Cd1 S3 Se3 Zn5 (space group Cm) ((001) biaxial strain, ε = -1%) was studied in SevenNet-0 (machine-learned potential), where its cell volume per atom equals 23 A^3/atom.
NiPtAsI (space group P3m1) was studied in DFT-PBE, where its cell volume per atom equals 20 A^3/atom.
Co3 Ge1 Si2 Ti3 (space group P-62m) was studied in MACE-MPA-0 (machine-learned potential), where its cell volume per atom equals 13 A^3/atom.
Au1 In1 Te2 (space group R-3m) was studied in DFT-PBEsol, where its cell volume per atom equals 26 A^3/atom.